Task: estimate the LAK on r2SCAN geometries result for an O atom (bonded to 1 In and 2 Zn; to 1 In and 3 Zn without the defect; 2.12 Å from the defect) at an O vacancy (charge +2; the missing O was bonded to 2 In and 1 Zn; nearest metals In at 2.0 Å, In at 2.1 Å, Zn at 2.8 Å, Zn at 3.5 Å and Ga at 3.6 Å) in InGaZnO$_{4}$ with an amorphous structure (remark: such values missed their lab check; a learned potential made the glass; includes a lasting rearrangement of the glass).
Answer: nuclear quadrupole coupling constant C_Q of ¹⁷O 4.89 MHz

Q: What does rev-vdW-DF2 give for Si in place of one Cu atom 2.5 Å below the Cu(110) surface?
A: The Si height above the topmost atoms of the clean surface is -2.51 Å, the off-center displacement of Si is 0.03 Å, the Si–Cu NN distance is 2.47 Å, the AIM atomic charge q_Si is 0.18 e and the maximum relaxation distance of any host atom is 0.03 Å.